Sc6NiZn5 [Cmmm], (010) surface, 20.8 Å film; SOGGA (remark: doubtful: it includes the strain energy of another functional's geometry); surface energy 1.55 J/m²
GaAl2As3 [Pmn21], (100) surface, 10.0 Å film; PET-OMAD-S (machine-learned potential); surface energy 0.74 J/m²
Ca4AlSn3 [I4/mcm], (101) surface, 8.0 Å film; PBEsol; surface energy 0.88 J/m²
orthorhombic PdIrGe$_2$ [Pmn2$_1$, orthorhombic]; PBEsol; elastic Debye temperature 343.9 K
tetragonal ordered Ba$_{0.8}$Ca$_{0.2}$F$_2$ [I4/m, tetragonal]; DD-r2SCANH; theoretical widest gap near the Fermi level 11.66 eV; theoretical gap between filled and empty levels 11.66 eV
TlSr, slab model of the (110) surface, approximately 8 Å thick; LDA; density of states within about 0.2 eV of the Fermi level 0.882 states/eV per atom
(110)-oriented monoclinic Sn$_2$Ag$_2$Au$_3$ surface [C2/m, monoclinic], d$_{slab}$ = 7.6 Å; PBEsol; mean distance to the nearest neighbour 2.765 Å; distance between the film's outermost nuclei 6.970 Å; shortest distance between two atoms 2.744 Å
orthorhombic VTiCSi [Pmm2, orthorhombic], Vac$_\text{C}$[0] defect, supercell of 32 atoms; optB88-vdW; density of states within about 0.4 eV of the Fermi level 0.695 states/eV per atom